Simulation summary

Within optB86b-vdW+SOC, tetragonal NbCu2Co (P4/mmm, no. 123) is found to have an average DOS within approximately ±0.2 eV of the Fermi level of 1.092 states/eV per atom.
trigonal Al3PAs2 (P-3m1, no. 164) was studied in PBEsol+D3 (remark: doubtful), where its average DOS within approximately ±0.2 eV of the Fermi level equals 0.355 states/eV per atom.
Within r2SCAN meta-GGA, cubic Hf3Sn (Pm-3m, no. 221) is found to have an average DOS within approximately ±0.2 eV of the Fermi level of 0.753 states/eV per atom and a Fermi velocity averaged over the Fermi surface of 3.304 10⁵ m/s.
Within DFT-LDA, tetragonal Ru3ZnSi2 (P4/mmm, no. 123) (at 9 gigapascals) is found to have an average DOS within approximately ±0.2 eV of the Fermi level of 0.611 states/eV per atom.